We ran r²SCAN on HSE06 geometries on the Cu_Hf defect in monoclinic hafnium dioxide (charge 0, spin 1/2, about C1 symmetry, nucleus: O with 3 Hf at 2.07 to 2.15 Å, 2.66 Å from the atom with the most spin) (remark: a lower, rearranged state exists) and found that its quadrupole coupling eQVzz/h of ¹⁷O is 1.02 MHz and its net spin on the atom (in its Voronoi cell) is 0.033 electrons.

We ran r²SCAN on HSE06 geometries on the C_i defect in α-quartz silicon dioxide [P3_221] (charge +1, spin 1/2, about C1 symmetry, nucleus: O with 2 Si at 1.58 to 1.63 Å, 3.57 Å from the atom with the most spin) (remark: a lower, rearranged state exists) and found that its quadrupole coupling eQVzz/h of ¹⁷O is -4.98 MHz and its net spin on the atom (in its Voronoi cell) is 0.028 electrons.

When the H_i–H_i pair in A-type lanthanum(III) oxide (charge -1, spin 1/2, about C2 symmetry, nucleus: O with 4 La at 2.30 to 2.43 Å and 2 H at 2.46 to 2.55 Å, 2.46 Å from the atom with the most spin, mean of 2 alike) is calculated with r²SCAN on HSE06 geometries (remark: this charge is never the stable one), the quadrupole coupling eQVzz/h of ¹⁷O is 1.38 MHz and the net spin on the atom (in its Voronoi cell) is 0.054 electrons.

We ran r²SCAN on HSE06 geometries on the Va_Mg defect in cubic magnesia [Fm-3m] (charge +2, spin 2, about D4h symmetry, nucleus: O with 6 Mg at 2.08 to 2.14 Å, 2.94 Å from the atom with the most spin, mean of 8 alike) (remark: HSE06, which gave the structure, may spread the hole too far) and found that its quadrupole coupling eQVzz/h of ¹⁷O is -0.71 MHz and its net spin on the atom (in its Voronoi cell) is 0.038 electrons.

When the Va_Al defect in corundum (aluminium oxide) (charge +2, spin 3/2, about C1 symmetry, nucleus: O with 4 Al at 1.88 to 2.04 Å, 5.12 Å from the atom with the most spin) is calculated with hybrid DFT (HSE06) (remark: a lower, rearranged state exists; the state is in doubt; the sign means little, as η is near 1), the quadrupole coupling eQVzz/h of ¹⁷O is -1.24 MHz and the field-gradient asymmetry η is 0.90.

We ran r²SCAN on HSE06 geometries on N on O's site next to a vacancy of O in InGaZnO4 [P2/m] (Ga and Zn ordered in rows, charge 0, spin 1/2, on the O site with 2 Ga and 2 Zn at a mean 1.99 Å and the O site with 2 Ga and 2 Zn at a mean 2.03 Å, about C1 symmetry, nucleus: O with 2 Ga at 1.88 to 2.07 Å and 2 Zn at 2.02 to 2.04 Å, 2.07 Å from the atom with the most spin) (remark: this charge is never the stable one) and found that its quadrupole coupling eQVzz/h of ¹⁷O is 1.85 MHz and its net spin on the atom (in its Voronoi cell) is 0.062 electrons.

When the Va_O–Va_Hf pair in zircon-type hafnium orthosilicate (charge -3, spin 1/2, about Cs symmetry, nucleus: O with 1 Si at 1.63 Å and 2 Hf at 2.12 to 2.29 Å, 3.31 Å from the atom with the most spin, mean of 2 alike) is calculated with PBEsol on HSE06 geometries (remark: the sign means little, as η is near 1), the quadrupole coupling eQVzz/h of ¹⁷O is 2.78 MHz.

When the Si_Zr defect in monoclinic zirconium oxide [P2_1/c] (charge -1, spin 1/2, about C1 symmetry, nucleus: O with 3 Zr at 2.06 to 2.17 Å, 2.82 Å from the atom with the most spin) is calculated with r²SCAN on HSE06 geometries, the quadrupole coupling eQVzz/h of ¹⁷O is -0.99 MHz and the net spin on the atom (in its Voronoi cell) is 0.031 electrons.

When the Ru_Zn defect in wurtzite zinc(II) oxide (charge +3, spin 1/2, about Cs symmetry, nucleus: O with 4 Zn at 1.93 to 1.99 Å, 3.95 Å from the atom with the most spin, mean of 2 alike) is calculated with r²SCAN on HSE06 geometries, the quadrupole coupling eQVzz/h of ¹⁷O is 0.41 MHz and the net spin on the atom (in its Voronoi cell) is 0.009 electrons.

When the N_O defect in cubic indium sesquioxide (charge 0, spin 1/2, about C1 symmetry, nucleus: O with 4 In at 2.17 to 2.21 Å, 2.84 Å from the atom with the most spin) is calculated with r²SCAN on HSE06 geometries, the quadrupole coupling eQVzz/h of ¹⁷O is 0.80 MHz and the net spin on the atom (in its Voronoi cell) is 0.042 electrons.

When the H_i–N_O pair in rutile germanium oxide [P4_2/mnm] (charge +1, spin 1/2, about Cs symmetry, nucleus: O with 3 Ge at 1.88 to 1.91 Å, 2.69 Å from the atom with the most spin, mean of 2 alike) is calculated with r²SCAN on HSE06 geometries, the quadrupole coupling eQVzz/h of ¹⁷O is 7.51 MHz and the net spin on the atom (in its Voronoi cell) is 0.013 electrons.

When the Va_Hf defect in monoclinic hafnium zirconate [Pc] (polar orthorhombic phase, Hf and Zr in alternate (001) planes, charge -1, spin 1/2, about C1 symmetry, nucleus: O with 1 O at 1.32 Å, 1 Hf at 2.26 Å and 1 Zr at 2.42 Å, 1.32 Å from the atom with the most spin) is calculated with r²SCAN on HSE06 geometries (remark: the state is in doubt), the quadrupole coupling eQVzz/h of ¹⁷O is -14.2 MHz and the net spin on the atom (in its Voronoi cell) is 0.332 electrons.

When interstitial O in cubic Y2O3 [Ia-3] (charge +1, spin 1/2, about C1 symmetry, nucleus: O with 4 Y at 2.25 to 2.32 Å, 2.75 Å from the atom with the most spin) is calculated with r²SCAN on HSE06 geometries, the quadrupole coupling eQVzz/h of ¹⁷O is -1.02 MHz and the net spin on the atom (in its Voronoi cell) is 0.034 electrons.

When a vacancy of O next to a vacancy of Ti in rutile TiO2 [P42/mnm] (charge -1, spin 1/2, about C1 symmetry, nucleus: O with 3 Ti at 1.89 to 2.07 Å, 2.84 Å from the atom with the most spin) is calculated with r²SCAN on HSE06 geometries (remark: this charge is never the stable one), the quadrupole coupling eQVzz/h of ¹⁷O is 1.45 MHz and the net spin on the atom (in its Voronoi cell) is 0.024 electrons.